Computed values

AgAl₆ [C2/m, No. 12] was studied in PBEsol, where its a-axis length equals 4.985 Å, its lattice parameter b equals 2.854 Å, its cell parameter along the c axis equals 16.04 Å, its density equals 3.946 g/cm^3, its average nearest-neighbor distance equals 2.808 Å and its average nearest-neighbor distance around Ag (CN = 12) equals 2.827 Å.
CaMg6La [P-6m2] was studied in r²SCAN, where its a-axis length equals 6.931 Å and its cell parameter along the c axis equals 5.262 Å.
Within PBEsol, a (100) film of Ta2WMn (about 9 Å thick ({110} on the underlying cubic axes)) is found to have an a-axis length of 3.123 Å, a lattice parameter b of 8.800 Å, an average nearest-neighbor distance of 2.623 Å and a vertical distance between the top and bottom atoms of 6.678 Å.
Al substituting for Si (Al_{Si}) in BaCaCu₂Si₂ [P3̄m1, No. 164] (on 1 of 8 sublattice sites) was studied in r²SCAN, where its a-axis length equals 4.120 Å, its cell parameter along the c axis equals 9.291 Å, its avg. dopant–NN distance (3 neighbors) equals 2.482 Å and its change in average atomic volume equals 1.044 %.
S substituting for C (site 2 of 2) in C [R-3m] (1 in 52) was studied in r2SCAN+rVV10, where its a-axis length equals 2.465 Å, its cell parameter along the c axis equals 21.14 Å, its avg. dopant–NN distance (3 neighbors) equals 1.720 Å and its change in average atomic volume equals 4.219 %.
Co substituting for Pd (Co_{Pd}) (site 5 of 5) in MnPd₁₂Au₃ [P4/mmm, No. 123] (on 1 of 24 sublattice sites) was studied in r²SCAN, where its a-axis length equals 3.928 Å, its cell parameter along the c axis equals 15.87 Å, its avg. dopant–NN distance (12 neighbors) equals 2.772 Å and its change in average atomic volume equals -0.497 %.
S substituting for F in LiF2H [R-3m] (1 in 16) was studied in r²SCAN, where its a-axis length equals 3.009 Å, its cell parameter along the c axis equals 13.51 Å, its average distance from the dopant site to its nearest neighbor equals 1.436 Å and its change in average atomic volume equals 7.924 %.
Within PBEsol, Ni2Au2In [C2/c] is found to have an a-axis length of 7.104 Å, a lattice parameter b of 12.51 Å and a cell parameter along the c axis of 4.386 Å.